compound; method; remark; result
amorphous Al₀.₆₃La₀.₃₇O₁.₁₄₇N₀.₂₃₅; r²SCAN with HSE06's shift; a learned potential made the glass; "calculated Eg (Tauc) 4.28 eV; refractive index at 633 nm 1.935"
amorphous Si91Sr9 oxide; r²SCAN with HSE06's shift; a learned potential made the glass; "calculated Eg (Tauc) 7.18 eV; refractive index at 633 nm 1.500"
amorphous Si57Ca43 oxynitride with 13% N; r²SCAN with HSE06's shift; a learned potential made the glass; "calculated Eg (Tauc) 5.69 eV; refractive index at 633 nm 1.681"
amorphous 46TiO₂·27HfO₂·27ZrO₂; r²SCAN with HSE06's shift; a learned potential made the glass; "calculated Eg (Tauc) 4.15 eV; refractive index at 633 nm 2.279"
amorphous 40.2HfO₂·37.8BaO·18.3La₂O₃·3.7Al₂O₃; r²SCAN with HSE06's shift; a learned potential made the glass; "calculated Eg (Tauc) 5.13 eV; refractive index at 633 nm 1.945"
amorphous Ge₂₀Sb₁₂Te₄₆S₂₂; r²SCAN with HSE06's shift; "a learned potential made the glass; this method failed a lab check: Tauc gap, between like materials"; calculated Eg (Tauc) 0.911 eV
amorphous 75.3SiO₂·17.6B₂O₃·7.1GeO₂; r²SCAN with HSE06's shift; a learned potential made the glass; "calculated Eg (Tauc) 7.07 eV; refractive index at 633 nm 1.456"
amorphous Ge₃₆Si₂₇Se₃₇; r²SCAN with HSE06's shift; "a learned potential made the glass; this method failed a lab check: Tauc gap, between like materials"; calculated Eg (Tauc) 0.969 eV